Q: What does DD-PBE0 on HSE06 geometries give for the nitrogen self-interstitial paired with the nitrogen self-interstitial in wurtzite AlN in P63mc, #186 (charge -1, spin 1/2, about C1 symmetry, nucleus: Al with 4 N at 1.80 to 1.86 Å, 2.58 Å from the atom with the most spin) (remark: the isotropic part lacks core polarization)?
A: The a_iso(²⁷Al) is 27.7 MHz and the ²⁷Al anisotropic hyperfine constant b (A∥ = a + 2b) is 2.87 MHz.

Q: What does PBEsol on HSE06 geometries give for aluminum-site carbon paired with aluminum-site lanthanum in corundum (Al2O3) (charge -2, spin 1/2, about C1 symmetry, nucleus: Al with 6 O at 1.78 to 2.05 Å, 2.8 Å from the atom with the most spin) (remark: the isotropic part lacks core polarization)?
A: The a_iso(²⁷Al) is 42.4 MHz and the ²⁷Al anisotropic hyperfine constant b (A∥ = a + 2b) is 3.08 MHz.